Simulation summary

Q: What does r²SCAN+D3(BJ)+SOC give for C2 Nb1 Se4 Ta3 (space group Cm, #8) (remark: doubtful: it includes the strain energy of another functional's geometry)?
A: The mixing enthalpy with respect to R-3m Nb₂CSe₂ and R-3m Ta₂CSe₂ is -2.552 meV atom⁻¹.